Calculated properties

## Pd2NiAu [No. 123], (110) surface, 3.9 Å film
HSE results
remark: doubtful: the cells may be in different spin or electronic states, so their differences needn't come from the stated change
vacuum work function: 5.08 eV

## Sr2Sb2Te, (101)-oriented film, about 12 Å thick (on the ordered crystal's own axes), with Nb for the outermost Sb
HSEsol+SOC results
remark: doubtful: this k-mesh is coarse for a metal
vacuum work function: 2.63 eV

## CsVMo2O8, (10-10)-oriented film, about 15 Å thick, with Cr for the outermost Mo
r²SCAN results
vacuum work function: 5.23 eV

## Co4Pd2Ni [No. 160], (11-20) surface, 5.1 Å film
GGA-PBEsol results
vacuum work function: 4.62 eV

## Rh2B [No. 62], (010) surface, 3.8 Å film
HISS+SOC results
vacuum work function: 4.75 eV

## Ta5Mo4Co [No. 123], (110) surface, 9.0 Å film
r²SCAN results
vacuum work function: 4.71 eV

## Pt5Zn [No. 123], (110) surface, 9.7 Å film
r²SCAN results
vacuum work function: 5.49 eV

## Nb2CN [No. 44], (100) surface, 4.5 Å film
r²SCAN results
vacuum work function: 3.94 eV

## Ba2PtSi [No. 38], (010) surface, 5.0 Å film
SG4 results
vacuum work function: 1.66 eV

## Ti6N5 [No. 12], (110) surface, 4.3 Å film
r²SCAN results
vacuum work function: 3.35 eV

## MnFeAl2, (110)-oriented film, about 8 Å thick, with Ru for the outermost Fe
r²SCAN results
remark: doubtful
vacuum work function: 4.49 eV

## Ba2Mg6Sn3 [No. 189], (10-10) surface, 7.6 Å film
MVS results
remark: doubtful
vacuum work function: 3.07 eV